DFT results

HISS predicts that W3Se2Te4 (P-6m2, hexagonal) (uniaxial strain ∥ [0001]: -2.4%) has a calculated smallest direct gap of 0.546 eV.
HSE03 gives ordered In0.5Ga0.5P (R3m, rhombohedral) a calculated smallest direct gap of 1.446 eV. When In0.5Ga0.5P (alloy, F-43m) is measured, the band gap is 1.92 eV (298 K, totally disordered alloy, near 1:1 Ga:In).